Calculated properties

Sn on Ga's site with added H near the interface of amorphous Al2O3 on amorphous InGaZnO4, 0.6 Å into the amorphous InGaZnO4 from interface 1
functional: r2SCAN
remark: one site in one model; includes a wider rearrangement of the stack; not checked against measurements
binding energy (positive if bound) relative to interstitial H 4.7 Å into the amorphous InGaZnO4 (Fermi level at the VBM of amorphous InGaZnO4): -0.23 eV
binding energy (positive if bound) relative to interstitial H 4.7 Å into the amorphous InGaZnO4 (Fermi level at mid-gap of amorphous InGaZnO4): -0.23 eV
binding energy (positive if bound) relative to interstitial H 4.7 Å into the amorphous InGaZnO4 (Fermi level at the CBM of amorphous InGaZnO4): -0.23 eV